Computed values

MgHfPtZn (F4̄3m, No. 216), under 15 GPa
functional: DFT-HSE06
electronic DOS in a window of about ±0.2 eV centered on the Fermi energy: 0.318 states/eV per atom
mean carrier speed at the Fermi energy: 4.801 10⁵ m/s